Computed values

formula & system & functional & remark & result \\
\hline
Ir(111) on TaN(001) (rock salt structure) & - & r2SCAN+rVV10 & - & spacing 2.20 Å \\
4H-SiC–Ti$_{0.9}$Tb$_{0.1}$O$_{1.95}$ interface & - & r2SCAN with hybrid band edges & a learned potential made the glass; this method failed a lab check: barrier for electrons; 4f levels left out & electron barrier -0.443 eV \\
Pnma PtSi(101) on Pm-3m KNiF3(110) & - & r2SCAN+rVV10 & this method failed a lab check: work of separation & work of separation 0.63 J/m² \\
Yb$_{3}$Si$_{5}$/GaN(0001) Schottky contact & - & r2SCAN meta-GGA & - & interface energy 1.19 J/m² \\
AuSn/Si(110) Schottky contact & - & r2SCAN meta-GGA & - & interface energy 0.69 J/m² \\
orthorhombic Cu$_{2}$HgSiSe$_{4}$(110) on an orthorhombic InGaN$_{2}$(110) [wurtzite (10-10)] substrate & - & r2SCAN+rVV10 with HSE06 band edges & - & valence offset (film less substrate) 0.92 eV; conduction offset (film less substrate) 0.37 eV \\
F-43m YNiBi(110) on F-43m SiC(110) & - & r2SCAN+rVV10 with HSE06 band edges & - & valence offset (film less substrate) 1.61 eV; conduction offset (film less substrate) -0.39 eV \\
Co3Ru on amorphous SiO2 & - & r2SCAN with HSE06 band edges & a learned potential made the glass; doubtful & hole barrier 4.982 eV \\
GaAs0.9375P0.0625/In0.0625Al0.9375As on GaAs(001) & - & HSE06+SOC & - & electron barrier from the first layer into the second 0.085 eV; hole barrier from the first layer into the second 0.483 eV; calculated first layer's gap 1.354 eV; calculated second layer's gap 1.923 eV \\
crystalline IrPt/HfSiO$_{4}$ interface & - & r2SCAN meta-GGA & a learned potential made the glass & work function of the parted electrode 5.574 eV; unrelaxed work of separation 0.825 J/m² \\
cubic Y$_{2}$O$_{3}$(110)/cubic MgO(100) interface & - & r2SCAN+rVV10 & - & work of separation 0.93 J/m²; shortest distance across 2.10 Å; interface dipole -0.39 eV \\
ScIr$_{2}$/α-Ga$_{2}$O$_{3}$(0001) Schottky contact & - & r2SCAN with HSE06 band edges & this method failed its lab check & electron barrier 0.13 eV; hole barrier 4.49 eV \\
cubic CdS(111)A on a cubic Be$_{2}$C(111) substrate & - & r2SCAN+rVV10 with HSE06 band edges & - & valence offset (film less substrate) -1.63 eV; conduction offset (film less substrate) -1.43 eV \\
InP–Hf$_{0.6}$Sc$_{0.4}$O$_{1.8}$ interface & - & r2SCAN with hybrid band edges & a learned potential made the glass; this method failed its lab check & electron barrier 2.639 eV; hole barrier 2.106 eV \\
tetragonal NbRu(111)/orthorhombic HfGeTe$_{4}$(010) interface & - & r2SCAN+rVV10 & - & shortest distance across 2.69 Å; interface dipole 0.09 eV \\
PtSn$_{4}$/AlGaN$_{2}$(000-1) Schottky contact & - & r2SCAN with HSE06 band edges & this method failed its lab check & electron barrier 1.74 eV; hole barrier 2.44 eV \\
tetragonal KAgO(101)/rhombohedral MgPdF$_{6}$(01-12) interface & - & r2SCAN+rVV10 & - & work of separation 0.94 J/m²; shortest distance across 2.31 Å; interface dipole -4.62 eV \\
tin substituted for germanium or silicon at the interface of Si$_{0.5}$Ge$_{0.5}$ grown on Si(001) & 1.69×10¹⁴ atoms/cm² & r2SCAN meta-GGA & the alloy is an ordered stand-in & energy relative to the main interface site (in place of Si, in the interior of Si) 0.04 eV; energy relative to the main interface site (in place of Si, in the sixth atomic layer of Si) 0.04 eV; energy relative to the main interface site (in place of Si, in the third atomic layer of Si) 0.02 eV; energy relative to the main interface site (in place of Si, in the first atomic layer of Si) 0.00 eV; energy relative to the main interface site (in place of Si, in the second atomic layer of Si0.5Ge0.5) 0.02 eV; energy relative to the main interface site (in place of Ge, in the second atomic layer of Si0.5Ge0.5) 0.00 eV \\
amorphous BaO on GaN & - & r2SCAN with hybrid band edges & a learned potential made the glass & hole barrier -0.112 eV \\
rhombohedral AlF$_{3}$(10-14)/cubic Pt(110) interface & - & r2SCAN+rVV10 & this method missed its lab check & static permittivity of the film's bulk crystal along the normal 4.94; electronic permittivity of the film's bulk crystal along the normal 1.98 \\
R-3m Bi2Te3(0001) on Pmn21 Cu3PSe4(010) & - & r2SCAN+rVV10 & - & work of separation 0.28 J/m²; shortest distance across 3.53 Å; interface dipole 0.00 eV \\
I4/mcm W5Si3(100) on P2/c ZnWO4(010) & - & r2SCAN+rVV10 with HSE06 band edges & this method failed a lab check: a barrier's change between two metals on one substrate & electron barrier 0.33 eV; hole barrier 4.01 eV \\
GaSe on WTe2 & - & r2SCAN+rVV10 with HSE06 band edges & - & electron barrier from the lower sheet into the upper 0.231 eV \\
hexagonal AlTi$_{4}$N$_{3}$(0001)/orthorhombic YF$_{3}$(010) interface & - & r2SCAN+rVV10 & this method failed a lab check: work of separation & work of separation 0.93 J/m² \\
bilayer with HfSSe on top of WTeSe & - & r2SCAN+rVV10 with HSE06 band edges & - & electron barrier from the lower sheet into the upper -0.846 eV \\
rhombohedral ZnPdF$_{6}$(01-12) on a cubic Li$_{2}$O(111) substrate & - & r2SCAN+rVV10 with HSE06 band edges & - & valence offset (film less substrate) -2.15 eV; conduction offset (film less substrate) -4.92 eV \\
tetragonal CdZnTe$_{2}$(100) [zincblende (110)] on a trigonal Pr$_{2}$O$_{2}$Se(0001) substrate & - & r2SCAN+rVV10 with HSE06 band edges & 4f levels left out & valence offset (film less substrate) 0.32 eV; conduction offset (film less substrate) -1.16 eV \\
largely disordered Ba/HfSiO$_{4}$ interface, with 7 O/nm² at the interface & - & r2SCAN meta-GGA & a learned potential made the glass & work function of the parted electrode 2.456 eV \\
tetragonal Cu2ZnGeS4(110) covered by orthorhombic YF3(010) & - & r2SCAN+rVV10 & - & work of separation 0.20 J/m²; shortest distance across 2.17 Å; interface dipole -0.19 eV \\
monoclinic Ca$_{3}$WO$_{6}$(10-1) on an orthorhombic Sb$_{2}$Se$_{3}$(100) substrate & - & r2SCAN+rVV10 with HSE06 band edges & - & valence offset (film less substrate) -2.29 eV; conduction offset (film less substrate) 0.98 eV \\
R-3c IrF3(01-12) on P4/mbm RbAlF4(001) & - & r2SCAN+rVV10 & - & work of separation 0.15 J/m²; shortest distance across 2.92 Å; interface dipole 0.74 eV \\
LaRu2 on 4H-SiC(0001) & - & r2SCAN with HSE06 band edges & this method failed its lab check & electron barrier 1.07 eV; hole barrier 2.07 eV \\